First-principles data

compound & symmetry & system & method & result & experiment \\
\hline
ZrTiO4 (zirconium titanate) & Cm, monoclinic & -2.4% (010) biaxial strain & PBEsol & unit cell dimension a 12.38 Å; lattice parameter b 3.931 Å; lattice constant c 6.621 Å; D_calc 4.371 g/cm^3; average nearest-neighbor distance 1.895 Å; shortest Ti–neighbor distance in the first coordination shell 1.756 Å & unstrained ZrTiO4 (orthorhombic, Pbcn): density 5.06 g/cm³ \\
δ-niobium mononitride & - & - & r²SCAN & unit cell dimension a 4.406 Å; D_calc 8.303 g/cm^3; average nearest-neighbor distance 2.203 Å; shortest Nb–X distance (X any atom) 2.203 Å & a = 4.39 Å (cubic, 298 K), density 8.4 g/cm³ (fcc, 298 K) \\
PtNiSi2 & Pmn21 & +1.6% biaxial strain in the (100) plane & PBE & unit cell dimension a 3.443 Å; lattice parameter b 5.491 Å; lattice constant c 5.938 Å; D_calc 9.170 g/cm^3; average nearest-neighbor distance 2.374 Å; shortest Pt–neighbor distance in the first coordination shell 2.373 Å & - \\
InAl3As4 & R3m, rhombohedral & +0.8% (0001) biaxial strain & PBE & unit cell dimension a 4.164 Å; lattice constant c 40.38 Å; D_calc 4.071 g/cm^3; average nearest-neighbor distance 2.502 Å; shortest In–neighbor distance in the first coordination shell 2.609 Å; longest In–neighbour distance in the first coordination sphere 2.671 Å & - \\
MgCdSn2O6 & Pmn2_1, orthorhombic & - & PBEsol & unit cell dimension a 7.830 Å; lattice parameter b 5.525 Å; lattice constant c 5.373 Å; D_calc 6.717 g/cm^3; average nearest-neighbor distance 2.085 Å; shortest O–neighbor distance in the first coordination shell 2.051 Å & - \\
CoCuSn2 & P-6m2, hexagonal & ε_[11-20] = -2%, uniaxial & PBE & unit cell dimension a 4.076 Å; lattice constant c 10.22 Å; D_calc 8.255 g/cm^3; average nearest-neighbor distance 2.574 Å; shortest Co–neighbor distance in the first coordination shell 2.472 Å; longest Co–neighbour distance in the first coordination sphere 2.652 Å & - \\
W2SeTe3 & P3m1 & - & PBE+D3(BJ) & unit cell dimension a 3.443 Å; lattice constant c 13.50 Å; D_calc 9.942 g/cm^3; average nearest-neighbor distance 2.665 Å; shortest Te–neighbor distance in the first coordination shell 2.714 Å; longest Te–neighbour distance in the first coordination sphere 2.724 Å & - \\
TaNbC2 & C2/m & -1.6% uniaxial strain along [001] & r²SCAN & unit cell dimension a 10.53 Å; lattice parameter b 3.174 Å; lattice constant c 5.397 Å; D_calc 11.13 g/cm^3; average nearest-neighbor distance 2.220 Å; shortest Ta–neighbor distance in the first coordination shell 2.214 Å & - \\
cubic perovskite BTO & - & under 4 GPa & PBE & unit cell dimension a 4.002 Å; D_calc 6.043 g/cm^3; average nearest-neighbor distance 2.167 Å; shortest Ti–X distance (X any atom) 2.001 Å & BaTiO3 (E2_1 (perovskite type), Pm-3m) at ambient pressure: a = 3.98 Å (listed as cubic, diffraction); BaTiO3 (cubic perovskite, Pm-3m) at ambient pressure: density 6 g/cm³ (approximate) \\
V3Sb2Se3 & P-62m & -1.2% uniaxial strain along [0001] & PBEsol & unit cell dimension a 7.189 Å; lattice constant c 3.453 Å; D_calc 6.803 g/cm^3; average nearest-neighbor distance 2.557 Å; shortest Se–neighbor distance in the first coordination shell 2.470 Å; longest Se–neighbour distance in the first coordination sphere 2.496 Å & - \\
V3GeTe5Se & Fmm2, orthorhombic & - & PBE & unit cell dimension a 13.29 Å; lattice parameter b 13.36 Å; lattice constant c 9.428 Å; D_calc 7.476 g/cm^3; average nearest-neighbor distance 2.723 Å; shortest Ge–neighbor distance in the first coordination shell 2.758 Å & - \\
Fe2Co2N & P4/mmm, tetragonal & -3.6% (001) biaxial strain & PBE & unit cell dimension a 3.648 Å; lattice constant c 3.774 Å; D_calc 8.054 g/cm^3; average nearest-neighbor distance 1.988 Å; shortest Co–neighbor distance in the first coordination shell 1.887 Å; longest Co–neighbour distance in the first coordination sphere 2.624 Å & - \\